{"compound": "tetragonal P42/nmc phase of Hf0.5Zr0.5O2 with V substituting on 12.5% of the cation sublattice, charge-balanced by vacancies on 3.12% of the cation sites", "system": "σ = 0, single SQS configuration, Zr14Hf13V4O64", "method": "r²SCAN+rVV10", "remark": "not checked against measurements; the tetragonal cell is distorted, and is tetragonal only on average", "shortest edge of the pseudocubic cell [Å]": 5.046, "middle edge of the pseudocubic cell [Å]": 5.052, "longest edge of the pseudocubic cell [Å]": 5.248}
{"compound": "tetragonal (P42/nmc) ZrO2 with Ge on 3.12% of the cation sites", "system": "stress-free, one quasi-random Zr31GeO64 cell", "method": "LDA", "remark": "not checked against measurements", "shortest edge of the pseudocubic cell [Å]": 5.032, "middle edge of the pseudocubic cell [Å]": 5.032, "longest edge of the pseudocubic cell [Å]": 5.092}
{"compound": "tetragonal HfO2 in P42/nmc with Gd at 6.25% and Si at 3.12% of the cation sites and O vacancies at 1.56% of the O sites for charge neutrality", "system": "σ = 0, single SQS configuration, Hf29Gd2SiO63", "method": "LDA", "remark": "not checked against measurements", "shortest edge of the pseudocubic cell [Å]": 5.029, "middle edge of the pseudocubic cell [Å]": 5.029, "longest edge of the pseudocubic cell [Å]": 5.081}
{"compound": "polar Pca2₁ phase of Hf0.5Zr0.5O2 with 6.25 cat.% Ce", "system": "film constrained in plane to the (001) net of the polar phase, biaxially strained by -2%, own lowest-energy orientation, alloy modeled by one Hf15Zr15Ce2O64 SQS", "method": "LDA", "remark": "not checked against measurements", "shortest edge of the pseudocubic cell [Å]": 4.924, "middle edge of the pseudocubic cell [Å]": 5.111, "longest edge of the pseudocubic cell [Å]": 5.237}